| Crystal | Space group | Case | Theory | Lowest temperature at which the thermally averaged structure changes symmetry on heating in MD with a foundation-model potential [K] |
|---|---|---|---|---|
| Ti5(CN2)N5 | Pmmm | temperature: 1600 | PET-OMat, by heating in classical dynamics | 250 |